According to r²SCAN, interstitial O at the Ge/Si(001) interface (0.84·10¹⁴ at./cm²) (remark: a nearly equal site gives another shift) has a segregation energy relative to bulk silicon of -0.06 eV, a segregation energy relative to bulk germanium of -1.74 eV and a change in the band-edge discontinuities (Ge side minus Si side) of 0.00 eV.

According to r²SCAN, Ge in place of Ga or In at the interface of In0.5Ga0.5As on InP(001) (1.43×10¹⁴ per cm²) has an interfacial segregation energy relative to bulk InP of -0.17 eV, an interfacial segregation energy relative to bulk In0.5Ga0.5As of 0.03 eV and an impurity transfer energy from bulk InP to bulk In0.5Ga0.5As of -0.20 eV.

According to r²SCAN, Pt substituting for W at the WSi2(110)/Si(111) interface (1.95·10¹⁴ at./cm²) (remark: another sort of site lies lower; the contact is strongly strained; a lone dopant may differ; an idealized interface; this method failed its lab check) has an interfacial segregation energy relative to bulk WSi2 of -1.87 eV.

At the r²SCAN level, interstitial H at the SiO2/Si(001) interface, rough model (0.84·10¹⁴ at./cm²) (remark: another sort of site lies lower; an idealized interface; this method failed its lab check) shows a segregation energy relative to bulk silicon of -0.69 eV and a dopant-induced potential step at the SiO2/Si interface (positive when SiO2 bands rise relative to Si) of -0.01 eV.

According to HSE06, interfacial N occupying an Ge-or-Si site in the PtSi(110)/Si0.5Ge0.5(111) contact (1.25·10¹⁴ at./cm²) (remark: another sort of site lies lower; the reference site may not be converged; an idealized interface; the same calculation in r2SCAN failed its lab check) has an interfacial segregation energy relative to bulk Si0.5Ge0.5 of -2.49 eV, an interfacial segregation energy relative to bulk PtSi of -3.88 eV and an impurity transfer energy from bulk Si0.5Ge0.5 to bulk PtSi of 1.39 eV.

According to r²SCAN, Te substituting for Ge or Si at the Si/Si0.75Ge0.25(001) interface (0.83·10¹⁴ at./cm²) (remark: the alloy is an ordered stand-in) has an interfacial segregation energy relative to bulk Si0.75Ge0.25 of 0.01 eV and a segregation energy relative to bulk silicon of -0.04 eV.

According to r²SCAN, interstitial Br at the Ge/Si(110) interface (1.59·10¹⁴ at./cm²) (remark: another sort of site lies lower) has a segregation energy relative to bulk silicon of -0.25 eV, a segregation energy relative to bulk germanium of -0.01 eV and an E(impurity in Ge) − E(impurity in Si) of -0.23 eV.

At the r²SCAN level, an interfacial Se_Ge or Se_Si defect in the Si0.5Ge0.5/Si(110) heterostructure (0.6·10¹⁴ at./cm²) (remark: the alloy is an ordered stand-in) shows a segregation energy relative to bulk silicon of -0.04 eV and an interfacial segregation energy relative to bulk Si0.5Ge0.5 of 0.01 eV.

According to HSE06, type-B CoSi2 contact on Si(111), CoSi2(111)∥Si(111), with Ge dopant atoms on interfacial Si sites (1.95·10¹⁴ at./cm²) (remark: the contact is strongly strained; an idealized interface; the same calculation in r2SCAN failed its lab check) has a segregation energy relative to bulk silicon of -0.05 eV, an interfacial segregation energy relative to bulk CoSi2 of -0.61 eV and an impurity energy in bulk CoSi2 relative to bulk silicon of 0.56 eV.

At the r²SCAN level, S in place of Si at the interface of CoSi2(111) on Si(111), type A (1.95×10¹⁴ per cm²) (remark: a nearly equal site gives another shift; the contact is strongly strained; a lone dopant may differ; an idealized interface; this method failed its lab check) shows an interfacial segregation energy relative to bulk CoSi2 of -0.26 eV.

According to HSE06, In in place of Ga at the interface of Pd(001) on GaN(0001) (1.42×10¹⁴ per cm²) (remark: an idealized interface; the same calculation in r2SCAN failed its lab check on Si and Ge) has an interfacial segregation energy relative to bulk GaN of -0.96 eV.

According to r²SCAN, interstitial copper at the interface of Si0.5Ge0.5 grown on (001)-oriented silicon (0.84·10¹⁴ at./cm²) (remark: another sort of site lies lower; the alloy is an ordered stand-in) has a segregation energy relative to bulk silicon of 0.00 eV and an interfacial segregation energy relative to bulk Si0.5Ge0.5 of -0.26 eV.